Simulation summary

Calculations on an excess electron self-trapped as a small polaron in Tb₃Cu₃Sb₄ (space group I4̄3d) with r2SCAN meta-GGA (remark: no self-trapped carrier was found) yield a trapping energy of 0.00 eV.

With r2SCAN meta-GGA, we obtain for an excess electron self-trapped as a small polaron in SrTeO₄ (space group Pbcn) a trapping energy of 0.63 eV, a level below conduction band of 2.26 eV, a distortion energy of 1.63 eV and a hopping barrier of 0.42 eV.

Calculations on an excess electron self-trapped as a small polaron in GaO (space group P4₁2₁2) with r2SCAN meta-GGA yield a trapping energy of 0.31 eV, a level below conduction band of 1.68 eV, a distortion energy of 1.37 eV and a hopping barrier of 0.31 eV.

Calculations on an excess electron self-trapped as a small polaron in chalcopyrite CuGaSe₂ with r2SCAN meta-GGA (remark: no self-trapped carrier was found) yield a trapping energy of 0.00 eV.

With r2SCAN+rVV10, we obtain for an excess electron self-trapped as a small polaron in C₇H₁₀N₂ (space group P2₁/c) a trapping energy of 0.20 eV, a level below conduction band of 0.69 eV, a distortion energy of 0.49 eV and a hopping barrier of 0.08 eV.

With r2SCAN meta-GGA, we obtain for hole self-trapping in BaZn₂(PO₄)₂ (space group P2₁/c) a trapping energy of 0.96 eV, a level above valence band of 2.29 eV and a distortion energy of 1.33 eV.

Calculations on hole self-trapping in YAgSe₂ (space group P2₁2₁2₁) with r2SCAN meta-GGA (remark: no self-trapped carrier was found) yield a trapping energy of 0.00 eV.

Calculations on a self-trapped hole in Mg2Te2O7 (space group Cm) with r2SCAN meta-GGA yield a trapping energy of 0.82 eV, a level above valence band of 2.34 eV and a distortion energy of 1.52 eV.

With r2SCAN+rVV10, we obtain for hole self-trapping in In₂TeSe₄ (space group I4/m) a trapping energy of 0.20 eV, a level above valence band of 0.65 eV, a distortion energy of 0.45 eV and a hopping barrier of 0.13 eV.

Calculations on hole self-trapping in β-WSi₂ with r2SCAN meta-GGA (remark: no self-trapped carrier was found) yield a trapping energy of 0.00 eV.

Calculations on a self-trapped hole in MgMo3S4 (space group P-1) with r2SCAN meta-GGA (remark: no self-trapped carrier was found) yield a trapping energy of 0.00 eV.

Calculations on an excess electron self-trapped as a small polaron in Ge₂SiAs₃ (space group C2/m) with r2SCAN+rVV10 (remark: no self-trapped carrier was found) yield a trapping energy of 0.00 eV.

With r2SCAN+rVV10, we obtain for hole self-trapping in skippenite (Bi₂TeSe₂) (space group R3̄m) (remark: no self-trapped carrier was found) a trapping energy of 0.00 eV.

With r2SCAN meta-GGA, we obtain for an excess electron self-trapped as a small polaron in NaBaPdH₃ (space group P6₃/mmc) (remark: no self-trapped carrier was found) a trapping energy of 0.00 eV.

With r2SCAN meta-GGA, we obtain for a self-trapped electron in Lu2Si2O7 (space group C2/m) (remark: no self-trapped carrier was found) a trapping energy of 0.00 eV.

With r2SCAN meta-GGA, we obtain for an excess electron self-trapped as a small polaron in orthorhombic As₂O₅ (remark: no self-trapped carrier was found) a trapping energy of 0.00 eV.

Calculations on an excess electron self-trapped as a small polaron in Rb₆InP₃S₁₄ (space group C2/c) with r2SCAN+rVV10 yield a trapping energy of 0.66 eV, a level below conduction band of 2.01 eV, a distortion energy of 1.35 eV and a hopping barrier of 0.61 eV.

With r2SCAN meta-GGA, we obtain for hole self-trapping in wurtzite BP (remark: no self-trapped carrier was found) a trapping energy of 0.00 eV.

Calculations on an excess electron self-trapped as a small polaron in CdAlSbTe (space group R3m) with r2SCAN+rVV10 (remark: no self-trapped carrier was found) yield a trapping energy of 0.00 eV.

Calculations on hole self-trapping in Ti₃GeO₈ (space group C222) with r2SCAN meta-GGA yield a trapping energy of 0.54 eV, a level above valence band of 1.57 eV, a distortion energy of 1.03 eV and a hopping barrier of 0.11 eV.

Calculations on an excess electron self-trapped as a small polaron in Cs₂Ac₂ZrSe₆ (space group C2/m) with r2SCAN+rVV10 yield a trapping energy of 0.05 eV, a level below conduction band of 0.35 eV and a distortion energy of 0.30 eV.

With r2SCAN meta-GGA, we obtain for an excess electron self-trapped as a small polaron in karrooite (MgTi₂O₅) (space group Cmcm) a trapping energy of 0.24 eV, a level below conduction band of 0.90 eV and a distortion energy of 0.66 eV.

With r2SCAN meta-GGA, we obtain for an excess electron self-trapped as a small polaron in SrCu₂O₄ (space group I4₁/a) (remark: no self-trapped carrier was found) a trapping energy of 0.00 eV.

Calculations on an excess electron self-trapped as a small polaron in Lu₃ScO₆ (space group R3̄) with r2SCAN meta-GGA yield a trapping energy of 0.33 eV, a level below conduction band of 1.55 eV and a distortion energy of 1.22 eV.